DFT results

gaseous Rh(CH3CH(CH3)O)(CH2CHCH2)2 by ωB97X-D3(BJ) -> dipole moment μ 3.53 D
bond-breaking step that turns adsorbed CH2C into adsorbed CHC plus hydrogen adatom on Al/Ir-terminated IrAl(110) by optB88-vdW//rev-vdW-DF2 (remark: the same calculation in rev-vdW-DF2 missed its lab check) -> activation energy from the adsorbed reactant 1.15 eV
H + VCl4 → HCl + VCl3 (abstraction, gas phase) by ωB97M-V//ωB97X-D3(BJ) -> Eckart tunnelling correction κ for the highest-energy TS at 100 °C 1.8, Eckart tunnelling correction κ for the highest-energy TS at 200 °C 1.5, Eckart tunnelling correction κ for the highest-energy TS at 300 °C 1.3, Eckart tunnelling correction κ for the highest-energy TS at 400 °C 1.2
bis(1-dimethylamino-2-methyl-2-propoxo)nickel adsorbed on hydroxylated α-Al2O3(0001), with 15.3 bridging OH per nm², coverage 0.73 per nm², intact by RPBE-D3//r²SCAN+rVV10 (remark: not checked against measurements) -> adsorbate binding energy E_b (more negative = stronger binding) -1.31 eV
bare C54-TiSi2(001), bis(2,4-dimethylpentadienyl)ruthenium adsorbed, 1.57 nm² cell by r²SCAN+rVV10 (remark: crowded by its periodic images; includes a rearrangement of the surface; the adsorbed molecule has a nearly broken bond; the slab has a lower form) -> closest approach of the molecule's Ru to any surface Si atom 2.42 Å, closest approach of the molecule's C to any surface Ti atom 2.31 Å, maximum Ru-C bond elongation upon adsorption 85 %, net Bader charge on the adsorbed molecule -1.27 e
Ta(CH3C(CH2)CH3)F4 adsorbed on Al-terminated Al3Ta(110) by rev-vdW-DF2 -> Bader charge on the adsorbate (net) -1.94 e, ΔΦ upon adsorption (1 adsorbate per 1.4 nm²) 0.35 eV, highest harmonic vibrational frequency of the adsorbate 3038 cm⁻¹
Si(001)-(2×1):Cl surface, apart from the reacting sites, reaction H* + H* → H2(g) (recombinative desorption) at the two atoms of one dimer (Si-H and Ge-H), 2.36 nm² cell by transition-state theory on HSE06-D3(BJ)//r²SCAN+rVV10 (remark: r2SCAN+rVV10 missed its lab check on barriers; a higher saddle may lie on the way; other bonds change too; the surface rearranged as it relaxed) -> log10(k/s⁻¹) at 400 °C -2.8, log10(k/s⁻¹) at 600 °C 0.9, log10(k/s⁻¹) at 800 °C 3.3, log10(k/s⁻¹) at 1000 °C 4.9
single Ir atom on S-deficient freestanding monolayer 1T-ZrS2, one S atom removed from the top surface by r²SCAN+rVV10 (remark: not checked against measurements) -> penetration barrier from above, relative to the landing site 1.45 eV, energy barrier for penetration through the sheet from below, measured from the landing site 1.94 eV
Si (Fd-3m, cubic), coherent twin boundary with (111) as the twin plane, under 3% compressive strain along the plane's normal, counting the work against that constant stress, repeated every 34 Å by TASK on r²SCAN geometries (remark: not checked against measurements; a shift away from the gap comes only from the repetition) -> calculated band gap reduction -0.021 eV, valence band edge shift with respect to the perfect crystal -0.009 eV, ΔE_c relative to the perfect crystal (positive = higher in energy) 0.013 eV
the reaction SiHOC(CH3)(CHC(CH3)(O))* → SiOC(CH3)(CHC(CH3)(O))* + H* on Ni/Si-terminated NiSi(010) (axes b < a < c) by rev-vdW-DF2 -> Si-H separation at the saddle point for the dissociating bond 2.48 Å, ν‡ (magnitude of the imaginary frequency, fixed slab) 380 cm⁻¹, net Bader charge on the adsorbate in the activated complex -1.19 e, ZPVE correction to the forward barrier height -0.06 eV
In-Zn-O in the amorphous phase (In:Zn at. ratio 1:3), O atom (neighbours Zn at 1.97 Å (which has 5 O), Zn at 1.98 Å (4 O), Zn at 2.02 Å (5 O), In at 2.21 Å (6 O)), defect-free, quenched sample 1, 1 eV broadening, energy scale calibrated to ZnO's measured peak by r²SCAN with a full core hole (remark: such values missed their lab check; a learned potential made the glass) -> E_onset (O K-edge, σ = 0.25 Mb) 531.87 eV, spectral centroid E_c of the oxygen K-edge absorption in the range 528 to 548 eV 538.53 eV, energy position of peak 1 of 5 in the O K-edge X-ray absorption near-edge structure 533.7 eV, O K-edge absorption peak energy (2nd of 5 peaks) 536.0 eV, photon energy at the 3rd of 5 O K-edge absorption maxima 537.2 eV, O K-edge NEXAFS peak position (4th of 5) 540.2 eV
gas-phase dissociative electron attachment e⁻ + Ru(Me-amd)(CO) → Ru(CO) + Me-amd⁻, Me-amd: N,N'-dimethylacetamidinato by r²SCAN-D4//ωB97X-D3(BJ) (remark: not checked against measurements) -> thermodynamic threshold energy at 0 K 1.79 eV